1. MgAg (110) [Pm-3m]/ZnS (110) [F-43m]: r²SCAN+rVV10 with HSE06 band edges (remark: this method failed a lab check: a barrier's change between two metals on one substrate) electron barrier 1.24 eV, hole barrier 2.16 eV
2. interface between Pb (111) and ZrSiO4 (101) (zircon structure): r²SCAN+rVV10 with HSE06 band edges electron barrier 2.66 eV
3. Fe(110) on ZrO2(111) (baddeleyite structure): r²SCAN+rVV10 with HSE06 band edges electron barrier 1.15 eV
4. RhSi (110) [P213]/ZnGeAs2 (110) [I-42d]: r²SCAN+rVV10 with HSE06 band edges (remark: this method failed a lab check: a barrier's change between two metals on one substrate) electron barrier 0.537 eV, hole barrier 0.485 eV